Simulation summary

At the HSE06 (partly with r²SCAN force constants) + T-matrix and Boltzmann transport level, Li replacing Si (LiSi) in 4H-silicon carbide (space group No. 186) (4H structure, k site of the Si sublattice, defect charge -3, 1e20 defects per cm³, phonon-carrier scattering excluded, isotropic average) (remark: the same calculation in r2SCAN missed its lab check on dopants that give free carriers) shows a lattice thermal conductivity at room temperature with defect scattering from the mass difference only of 391 W/(m·K).